Calculated properties

Within HSE06 hybrid DFT, H_i in a-In-Zn-O (In:Zn = 5:1) (EF at CBM, ½H2 as reference state, 174-atom structure no. 6) (remark: a learned potential made the glass; not checked against measurements; includes a lasting rearrangement of the glass) is found to have a formation energy at the most stable site (charge -1, as a hydroxyl beside two trapped electrons) of 0.73 eV.

An O atom (bonded to 1 In and 2 Ga; 2.90 Å from the defect) at interstitial H (charge +1; as a hydroxyl; nearest metals Ga at 2.5 Å, In at 2.6 Å, In at 2.6 Å, In at 2.9 Å and In at 2.9 Å) in amorphous In-Ga oxide (In:Ga = 1:2) was studied in r2SCAN meta-GGA (remark: such values missed their lab check; a learned potential made the glass; includes a lasting rearrangement of the glass), where its quadrupole coupling C_Q of ¹⁷O equals 5.06 MHz and its field-gradient asymmetry η equals 0.43.

Within transition-state theory on optB88-vdW//r2SCAN+rVV10 (no better than guessing on published processes), the initial uptake of tetrakis(ethylmethylamido)hafnium after the inhibitor (dimethylamino)trimethylsilane (100 Pa; a layer with a one-molecule gap in each cell wherever it stays) on pristine Cu(111) compared to a-SiO2 with a surface OH density of 4.1 per nm² (at 10 Pa precursor) (remark: r2SCAN+rVV10 missed its lab check on sticking probabilities; first steps on ideal surfaces, not a film's selectivity; one patch of a glass that a learned potential made; the slab has a lower form; this approach missed its lab check on selectivity; uptake on Cu(111) may be too high; uptake on SiO2 is rough) is found to have a log10 of the uptake rate on Cu(111) over that on SiO2 (150 °C) of 3.9 and a log10 of the uptake rate on Cu(111) over that on SiO2 (250 °C) of 5.4.

Within ωB97X-D3(BJ), gaseous Ru(Me-amd)(CO)⁺ (triplet, cation of: carbonyl(N,N'-dimethylacetamidinato)ruthenium) is found to have a zero-point energy of 3.829 eV.

the gas-phase DEA reaction MoO2H + e⁻ → MoO2⁻ + H was studied in PBE0-D3(BJ)//ωB97X-D3(BJ) (remark: not checked against measurements), where its thermochemical threshold energy at 0 K equals 0.86 eV.

An O atom (bonded to 2 In and 1 Ga at 1.87 to 2.21 Å) in amorphous In-Ga-Zn oxide (In:Ga:Zn = 5:1:6) (defect-free, quenched sample 1) was studied in HSE06 on r2SCAN geometries (remark: such values missed their lab check; a learned potential made the glass; the sign means little, as η is near 1), where its quadrupole coupling C_Q of ¹⁷O equals 2.34 MHz.

dissociative electron attachment to gas-phase (CF3)2C=CH2 forming CF3C(CF2)CH2⁻ + F (parent molecule: hexafluoroisobutene) was studied in ωB97M-V//ωB97X-D3(BJ) (remark: not checked against measurements), where its thermochemical threshold energy at 0 K equals 3.67 eV.

Within PBEsol + a Boltzmann-Landauer line model, a polycrystalline C54 TiSi2 interconnect line with a 1 nm nonconducting liner (trench twice as deep as wide, 295 K, diffuse walls, grain length a third of the conductor's width) (remark: not checked against measurements; some of the line model's inputs missed their lab checks) is found to have a resistance per length (12 nm wide trench) of 3530 Ω/μm.

Within LAK on r2SCAN geometries, an O atom (bonded to 3 In and 1 Zn; 3.80 Å from the defect) at interstitial H (charge -1; as a hydroxyl; nearest metals Ga at 2.3 Å, In at 2.4 Å, In at 2.6 Å, Zn at 2.7 Å and In at 2.9 Å) in amorphous multicomponent oxide with In, Ga and Zn cations in a mole ratio of 2:1:2 (remark: such values missed their lab check; a learned potential made the glass; metals trap two of the electrons, and in HSE06 such forms are almost never as stable as charge +1) is found to have a quadrupole coupling C_Q of ¹⁷O of 2.31 MHz.

An O atom (neighbours Zn at 1.89 Å (which has 2 O), Zn at 1.99 Å (4 O), Zn at 2.06 Å (4 O), In at 2.11 Å (5 O); 2.77 Å from the defect) at an O vacancy holding one H (charge 0; as H on metal; the missing O was bonded to 1 In and 3 Zn; nearest metals Zn at 2.0 Å, Zn at 2.2 Å, Zn at 2.3 Å, In at 2.4 Å and Zn at 2.7 Å) in amorphous In-Zn-O with In:Zn = 1:2 was studied in r2SCAN meta-GGA (remark: a learned potential made the glass; it may ionize in a larger cell; this form is never the stable one in HSE06), where its net s spin on the atom (in its PAW sphere) equals 0.007 electrons and its net p spin on the atom (in its PAW sphere) equals 0.073 electrons.

Within ωB97M-V//ωB97X-D3(BJ), the gas-phase unimolecular decomposition of the BH2I cation to BH2 + I⁺ (remark: not checked against measurements) is found to have a dissociation energy at 0 K of 4.23 eV.

rock-salt MgO with 1 Be for Mg in 16 formula units ((111) film clamped to the lattice of VN, space group Cm, pseudocubic axes a ≤ b ≤ c, single domain at 0 K and fixed strain) was studied in r2SCAN+rVV10 with PBEsol's Born charges and ε∞ (remark: this method missed its lab check; r2SCAN+rVV10 misses the rise in permittivity seen in real (Be,Mg)O films), where its mean static permittivity equals 9.32, its static permittivity normal to the film equals 9.89, its static permittivity along a equals 9.24, its static permittivity along b equals 9.24 and its static permittivity along c equals 9.48.

A Ga atom (bonded to 5 O at 1.86 to 2.03 Å) in amorphous InGaZnO4 quenched at 270 K/ps (undefected host, quenched structure no. 4) was studied in r2SCAN meta-GGA (remark: such values missed their lab check; a learned potential made the glass; the sign means little, as η is near 1), where its quadrupole coupling C_Q of ⁷¹Ga equals 5.7 MHz and its field-gradient asymmetry η equals 0.98.

Within B2GP-PLYP-D3(BJ)//ωB97X-D3(BJ), Co(OH)(g) + e⁻ → Co(g) + OH⁻(g) (remark: not checked against measurements) is found to have a thermochemical threshold energy at 0 K of 1.41 eV.

gaseous MoF5(NH2) (name: amidopentafluoromolybdenum) was studied in ωB97X-D3(BJ), where its zero-point energy equals 1.066 eV.

Within transition-state theory on optB88-vdW//r2SCAN+rVV10, the reaction Hf(NO3)4 → HfN4O11* + O* (in which further bonds part too) on bare Ru(0001) slab (1.01 nm² surface unit cell, gas-phase pressure of 10 Pa) (remark: r2SCAN+rVV10 missed its lab check on sticking probabilities; an upper limit; no saddle was found; other bonds change too) is found to have a log10 of the net rate per site in s⁻¹, ignoring competing reactions (150 °C) of 4.1, a log10 of the net rate per site in s⁻¹, ignoring competing reactions (250 °C) of 4.0, a log10 of the net rate per site in s⁻¹, ignoring competing reactions (350 °C) of 4.0 and a log10 of the net rate per site in s⁻¹, ignoring competing reactions (450 °C) of 4.0.

The etch step *MoOF2 + *F → MoOF3(g) (the Mo is an adatom, and takes F from the terrace) on Mo(110) with a terrace F density of 0.9 per nm² (simulation cell with a 1.12 nm² cross-section parallel to the surface) was studied in transition-state theory on r2SCAN+rVV10 (remark: not checked against measurements; the products lie above the transition state), where its log10 of the rate constant of crossing the barrier in s⁻¹ (25 °C) equals 3.5, its log10 of the rate constant of crossing the barrier in s⁻¹ (250 °C) equals 7.3 and its log10 of the rate constant of crossing the barrier in s⁻¹ (600 °C) equals 9.4.

Within harmonic transition-state theory on RPBE//rev-vdW-DF2, the dissociation of adsorbed BO into adsorbed B and O on Ir(111) is found to have a log10 of the forward rate constant in s⁻¹ (200 °C) of -14.7, a log10 of the forward rate constant in s⁻¹ (300 °C) of -10.2, a log10 of the forward rate constant in s⁻¹ (400 °C) of -7.0 and a log10 of the backward rate constant in s⁻¹ (300 °C, per site at unit coverages) of 3.4.

Within rev-vdW-DF2, B–N bond cleavage in adsorbed BN, leaving B* and N*, on CoSi(100) with mixed Co/Si termination (remark: not checked against measurements) is found to have a reaction energy (each species adsorbed separately) of 1.37 eV.

dissociative electron ionisation of an isolated TaH2F2 molecule giving neutral TaH2F, F⁺ and 2 outgoing electrons was studied in r2SCAN-D4//ωB97X-D3(BJ) (remark: not checked against measurements), where its thermochemical threshold energy at 0 K equals 24.23 eV.

The reaction Si-CH3 + H2O → Si-OH + CH4 of one molecule with one Si-CH3 bond in organosilicate glass (SiCOH) with CH3/Si = 1 (Si22C22O33H66 model) (one typical bond, r = 1.84 Å, θ(Si–C–X) = 109°/111°/113°, nearest neighbors of attacked Si: 3 O and 1 C, of leaving C: 3 H and 1 Si) was studied in r2SCAN on r2SCAN+rVV10 geometries (remark: not checked against measurements; the glass is a bond-switching model), where its energy of the molecule beside the bond before it reacts (relative to the free gas and the empty glass) equals 0.05 eV.

The reaction O-SiHCl2* + NH2 → O-SiCl2* + NH3 (hydrogen abstraction by a radical; following O-H* + SiHCl3 → O-SiHCl2* + HCl; the grafted Si is bonded to one O of the surface) on α-cristobalite SiO2(101) with 4.9 single silanols per nm² (1.63 nm² cell) was studied in HSE06-D3(BJ)//r2SCAN+rVV10 with a ωB97M-V cluster correction (remark: not checked against measurements; depends by tenths of an eV on whether the radical is hydrogen-bonded; depends on whether the radical takes a hydrogen bond), where its activation barrier (from the adsorbed state) equals 0.23 eV, its transition-state energy (relative to the separated reactants) equals 0.19 eV, its reverse barrier (from the adsorbed products) equals 0.95 eV and its overall barrier (largest rise from any state to a later one, desorption included) equals 0.23 eV.

The As_N defect in beta-Si3N4 (P6_3/m) (N site type: 3 × Si at mean 1.73 Å, spin polarization 0 μB at q = +2 and 1 μB at q = +1) was studied in HSE06 + one-dimensional multiphonon theory (remark: one charge is never the lowest (negative U); depends on where the coupling is taken; such values missed their lab check badly, and real capture can be far faster), where its direct multiphonon capture cross-section at 300 K (hole capture at charge +1) equals 7.1e-19 cm², its direct multiphonon capture cross-section at 150 K (hole capture at charge +1) equals 4.3e-20 cm², its direct multiphonon capture cross-section at 450 K (hole capture at charge +1) equals 2.9e-18 cm², its direct multiphonon capture coefficient at 300 K (hole capture at charge +1) equals 8.2e-12 cm³/s and its activation energy of the capture cross-section near 300 K (hole capture at charge +1) equals 0.09 eV.

Within B3LYP-D4/C-PCM, the intermediate in the aqueous cleavage of the Si-N bond of Si(NH2)3-N(SiH3)2 (a cluster model of silicon nitride) by HO2⁻ (keeping its O-O bond) (3 further explicit waters, etchant at 1 mol/L, associative path; at this point: adduct) is found to have a Si-N distance (bond to the leaving group) of 1.797 Å, a Si-O distance (new bond) of 1.910 Å and an angle between the new bond and the bond to the leaving group of 89 degrees.

ruthenium interstitial in amorphous Ta40W35Si25 (starting positions at the largest voids, after relaxation, mean over sites) was studied in r2SCAN meta-GGA (remark: this method missed its lab check; a learned potential made the glass; other atoms move most in some hops; the glass settled further at some sites; single hops understate the barrier to diffusion), where its barrier of the easiest single hop equals 1.38 eV and its solution energy at the easiest hop's saddle (against bulk Ru) equals 1.31 eV.

H2O adsorbed on a full inhibitor layer of acetylacetone (enol) (bound by Hacac + OH* → C5H7O2* + H2O; 3.3 per nm²) on amorphous HfO2 with 6.7 OH/nm² (cell footprint 1.19 nm²) was studied in ωB97M-V//r2SCAN+rVV10 (remark: r2SCAN+rVV10 missed its lab check on layers' densities and losses; one patch of a glass that a learned potential made), where its molecular adsorption energy (negative if bound) equals -0.91 eV.

the reaction Al(N(CH3)2)2* + TiCpCl3* → Al(N(CH3)2)2Cl* + TiCpCl2* on Al-terminated Al3Ti(110) was studied in harmonic transition-state theory on r2SCAN+rVV10//rev-vdW-DF2 (remark: the same calculation in rev-vdW-DF2 missed its lab check on barriers; may include the slab's own magnetism), where its log10 of the forward rate constant in s⁻¹ (200 °C, per site at unit coverages) equals 10.5, its log10 of the forward rate constant in s⁻¹ (300 °C, per site at unit coverages) equals 10.6, its log10 of the forward rate constant in s⁻¹ (400 °C, per site at unit coverages) equals 10.7 and its log10 of the backward rate constant in s⁻¹ (300 °C, per site at unit coverages) equals 1.6.

Within r2SCAN+rVV10, a 5-layer stack of BN in Ab Bc Ca Ac Cb stacking (stacking written from the bottom layer up, anion sites capitalized) is found to have a lattice constant (fixed at the lone layer's) of 2.498 Å.

Within r2SCAN+rVV10//rev-vdW-DF2, HCl adsorbed on the Si-terminated Mo5Si3(110) surface (remark: the same calculation in rev-vdW-DF2 missed its lab check) is found to have an adsorption energy (negative if bound) of -0.24 eV.

Al_Mo point defect in suspended monolayer 2H-MoSe2 was studied in HSE06 hybrid DFT (remark: not checked against measurements), where its formation energy when neutral (from fcc Al and bcc Mo) equals 2.87 eV.

Ag at the Σ17 (410)[001] symmetric tilt grain boundary in fcc Cu (on Cu sites, solute coverage 1.26 atoms/nm²) was studied in r2SCAN meta-GGA, where its shortest Ag-Cu distance equals 2.65 Å, its Bader charge of the Ag solute equals -0.02 e and its expansion normal to the boundary, relative to the clean one equals 0.04 Å.

The B_C defect in C (Fd-3m) (q = -1, no scattering by free electrons or holes) was studied in r2SCAN + T-matrix and Boltzmann transport (remark: this method missed its lab check on dopants that give free carriers), where its threshold defect concentration (lowering the lattice thermal conductivity at 300 K by 10%) equals 8e+19 cm⁻³.